Calculated properties

Q: What does r2SCAN give for an Ag₂SnS₂Te(100) slab (Cmc2₁) (t_film = 6.1 Å)?
A: The computed band gap is 1.56 eV.

Q: What does r²SCAN+rVV10 give for a two-dimensional (2D) nanosheet of vanadium(IV) oxybromide (Immm) (N = 2 layers)?
A: The computed band gap is 0.22 eV.